r2SCAN run on YLaGe3 in Cmcm, No. 63 finished: σ_abs/V for a small spherical nanoparticle in water at λ = 400–700 nm = 14 μm²/μm³, σ_abs/V for a small spherical nanoparticle in water at λ = 700–1350 nm = 5.5 μm²/μm³
r2SCAN+rVV10 run on ZrLi2GeTe4 in P2/m, No. 10 finished: σ_abs/V for a small spherical nanoparticle in water at λ = 400–700 nm = 8.5 μm²/μm³, σ_abs/V for a small spherical nanoparticle in water at λ = 700–1350 nm = 2.3 μm²/μm³
r2SCAN run on InPt2SrSb in P2_1/m, No. 11 finished: σ_abs/V for a small spherical nanoparticle in water at λ = 400–700 nm = 28 μm²/μm³, σ_abs/V for a small spherical nanoparticle in water at λ = 700–1350 nm = 6.2 μm²/μm³
r2SCAN run on CdPd2Zr in Fm-3m, No. 225 finished: σ_abs/V for a small spherical nanoparticle in water at λ = 400–700 nm = 16 μm²/μm³, σ_abs/V for a small spherical nanoparticle in water at λ = 700–1350 nm = 11 μm²/μm³
r2SCAN run on BiO2 in I4/m, No. 87 finished: σ_abs/V for a small spherical nanoparticle in water at λ = 400–700 nm = 6.0 μm²/μm³, σ_abs/V for a small spherical nanoparticle in water at λ = 700–1350 nm = 17 μm²/μm³
r2SCAN run on Sr2PdAu4Ga3 in P-4m2 finished: σ_abs/V for a small spherical nanoparticle in water at λ = 400–700 nm = 25 μm²/μm³, σ_abs/V for a small spherical nanoparticle in water at λ = 700–1350 nm = 4.9 μm²/μm³
r2SCAN run on ZnSbF6 in R-3 finished: σ_abs/V for a small spherical nanoparticle in water at λ = 400–700 nm = 0.29 μm²/μm³, σ_abs/V for a small spherical nanoparticle in water at λ = 700–1350 nm = 8.2 μm²/μm³
r2SCAN+rVV10 run on NiCa3Sr in Pmn2_1, No. 31 finished: σ_abs/V for a small spherical nanoparticle in water at λ = 400–700 nm = 52 μm²/μm³, σ_abs/V for a small spherical nanoparticle in water at λ = 700–1350 nm = 6.5 μm²/μm³
r2SCAN run on AgMg2 in P-62m, No. 189 finished: σ_abs/V for a small spherical nanoparticle in water at λ = 400–700 nm = 8.3 μm²/μm³, σ_abs/V for a small spherical nanoparticle in water at λ = 700–1350 nm = 3.1 μm²/μm³
r2SCAN run on Cu2NiY in R3m, No. 160 finished: σ_abs/V for a small spherical nanoparticle in water at λ = 400–700 nm = 19 μm²/μm³, σ_abs/V for a small spherical nanoparticle in water at λ = 700–1350 nm = 5.3 μm²/μm³
r2SCAN run on SnAl4Y in F-43m, No. 216 finished: σ_abs/V for a small spherical nanoparticle in water at λ = 400–700 nm = 8.1 μm²/μm³, σ_abs/V for a small spherical nanoparticle in water at λ = 700–1350 nm = 2.0 μm²/μm³
r2SCAN run on Sr2Pd3 in Cmce finished: σ_abs/V for a small spherical nanoparticle in water at λ = 400–700 nm = 18 μm²/μm³, σ_abs/V for a small spherical nanoparticle in water at λ = 700–1350 nm = 5.7 μm²/μm³
r2SCAN run on AgPtBa2 in P2_1/m, No. 11 finished: σ_abs/V for a small spherical nanoparticle in water at λ = 400–700 nm = 21 μm²/μm³, σ_abs/V for a small spherical nanoparticle in water at λ = 700–1350 nm = 9.1 μm²/μm³
r2SCAN run on CaY2Sn2 in P4/mbm finished: σ_abs/V for a small spherical nanoparticle in water at λ = 400–700 nm = 16 μm²/μm³, σ_abs/V for a small spherical nanoparticle in water at λ = 700–1350 nm = 4.9 μm²/μm³
r2SCAN run on ZnMgCaBa in F-43m, No. 216 finished: σ_abs/V for a small spherical nanoparticle in water at λ = 400–700 nm = 32 μm²/μm³, σ_abs/V for a small spherical nanoparticle in water at λ = 700–1350 nm = 7.9 μm²/μm³
r2SCAN run on ZnCoCa2N in P4/mmm, No. 123 finished: σ_abs/V for a small spherical nanoparticle in water at λ = 400–700 nm = 26 μm²/μm³, σ_abs/V for a small spherical nanoparticle in water at λ = 700–1350 nm = 9.7 μm²/μm³
r2SCAN run on Sn2CuNi4Y in R-3m, No. 166 finished: σ_abs/V for a small spherical nanoparticle in water at λ = 400–700 nm = 26 μm²/μm³, σ_abs/V for a small spherical nanoparticle in water at λ = 700–1350 nm = 5.9 μm²/μm³
r2SCAN run on Pt2PdSr2 in C2/c, No. 15 finished: σ_abs/V for a small spherical nanoparticle in water at λ = 400–700 nm = 19 μm²/μm³, σ_abs/V for a small spherical nanoparticle in water at λ = 700–1350 nm = 6.9 μm²/μm³
r2SCAN run on AgPt5Pd2 in Pbam, No. 55 finished: σ_abs/V for a small spherical nanoparticle in water at λ = 400–700 nm = 13 μm²/μm³, σ_abs/V for a small spherical nanoparticle in water at λ = 700–1350 nm = 2.3 μm²/μm³
r2SCAN+rVV10 run on La2GaBi4 in P-4m2 finished: σ_abs/V for a small spherical nanoparticle in water at λ = 400–700 nm = 13 μm²/μm³, σ_abs/V for a small spherical nanoparticle in water at λ = 700–1350 nm = 5.0 μm²/μm³
r2SCAN run on Lu3Os4Si13 in Pm-3n finished: σ_abs/V for a small spherical nanoparticle in water at λ = 400–700 nm = 9.0 μm²/μm³, σ_abs/V for a small spherical nanoparticle in water at λ = 700–1350 nm = 4.1 μm²/μm³
r2SCAN run on InNi2Ca2 in C2/c, No. 15 finished: σ_abs/V for a small spherical nanoparticle in water at λ = 400–700 nm = 22 μm²/μm³, σ_abs/V for a small spherical nanoparticle in water at λ = 700–1350 nm = 5.4 μm²/μm³
r2SCAN run on GaPdRhSc in I-4m2, No. 119 finished: σ_abs/V for a small spherical nanoparticle in water at λ = 400–700 nm = 17 μm²/μm³, σ_abs/V for a small spherical nanoparticle in water at λ = 700–1350 nm = 4.7 μm²/μm³
r2SCAN run on Pt2PdLa2 in Immm, No. 71 finished: σ_abs/V for a small spherical nanoparticle in water at λ = 400–700 nm = 15 μm²/μm³, σ_abs/V for a small spherical nanoparticle in water at λ = 700–1350 nm = 7.4 μm²/μm³